Calculated properties

r2SCAN+rVV10 gives La₄GeAsTe₂ (P2/m, no. 10) a K0 of 62 GPa. HSE predicts that Fr₂FeF₆ (I4/mmm, no. 139) has a maximum magnitude of the atomic-sphere moment μ(Fe) of 3.26 Bohr magnetons. r2SCAN+U gives NaYPuBr₆ (P3̄1c, no. 163) a magnetic moment at the Y site of 0.04 Bohr magnetons and a magnetic moment at the Pu site of 5.53 Bohr magnetons. r2SCAN+rVV10 shifted to the HSE06 gap predicts that Sb₂SeSI₂ (Pm, no. 6) has a refractive index in the long-wavelength limit of 3.07, an electronic part of the relative permittivity (εel) of 9.44, a RI at 589 nm of 3.75, a birefringence Δn at long wavelengths of 0.687, a birefringence (λ = 589 nm) of 1.214 and an E_onset (direct absorption, α = 1/μm) of 2.18 eV. r2SCAN+rVV10 gives C₇H₆K₃N₃O₄PbS₃ (P2₁/m, no. 11) an electron effective mass in a direction tilted 2 degrees from the a axis of 0.57 m_0, an electron mass 2° off the ab-plane normal of 5.6 m_0 and an electron effective mass along b of 42 m_0. r²SCAN predicts that Ag₃InF₆ (P2₁/c, no. 14) has a ΔE_hull of 13 meV/atom, a cohesive energy Ec of 3.45 eV per atom and a ρ of 6.20 g/cc. r²SCAN gives HfTiPd4 (C2/m) a formation energy per atom of -0.73 eV per atom. r²SCAN gives Fr₂Mg₃H₈ (C2/m, no. 12) a density of states effective mass for electrons of 0.45 m_0, a NC (300 K) of 7.7e+18 per cm³, a CB1–CB2 separation of 1.12 eV, a hole eff. mass of 1.5 m_0, a mdh* of 3.0 m_0 and an effective density of states for holes at room temperature of 1.3e+20 per cm³.